* the aqueous cleavage of the Si-C bond of Si(OH)3-CH2Si(OH)3 (a cluster model of SiC or SiCO) by HF2⁻, 3 further explicit waters, etchant at 1 mol/L, associative path: r2SCAN-D4/SMD//B3LYP-D4 (remark: this method missed its lab check; the change with temperature is unreliable) log10 of the Eyring rate per bond in s⁻¹ (80 °C, 1 mol/L of etchant) -6.5
* the aqueous cleavage of the Si-O bond of SiF3-OSn(OH)3 (a cluster model of a silicate of Sn) by HF, 3 further explicit waters, etchant at 1 mol/L, associative path: r2SCAN-D4/SMD//B3LYP-D4 (remark: this method missed its lab check; the change with temperature is unreliable; the metal has fewer neighbors than in many solids, so may react far more easily than its film; the metal may hold too few waters; forms with a further bridge, which can be much lower, were left out) log10 of the Eyring rate per bond in s⁻¹ (80 °C, 1 mol/L of etchant) 8.7
* the aqueous oxidation of the Si-C bond of Si(OH)F2-CH3 (a cluster model of a low-k organosilicate) by HO2⁻, 3 further explicit waters, etchant at 1 mol/L, multistep oxidation: ωB97M-V/C-PCM//B3LYP-D4 (remark: this method missed its lab check; the change with temperature is unreliable; probably too high, as this functional overestimates saddles with a long O-O bond) log10 of the Eyring rate per bond in s⁻¹ (80 °C, 1 mol/L of etchant) -4.6
* breaking of the Hf-O bond by HCl(aq) in hafnium silicate modeled as the cluster HfF₃-OSi(OH)₃, extra explicit H2O: 3, etchant: 1 mol/L, preassociated, pathway: metal binds incoming ligand first: PBE0-D3(BJ)/SMD//B3LYP-D4 (remark: this method missed its lab check; the change with temperature is unreliable; the metal has fewer neighbors than in many solids, so may react far more easily than its film; the metal may hold too few waters; ωB97M-V's barriers on metals are below measured ones; forms with a further bridge, which can be much lower, were left out) log10 of the Eyring rate per bond in s⁻¹ (80 °C, 1 mol/L of preassociated etchant) 6.1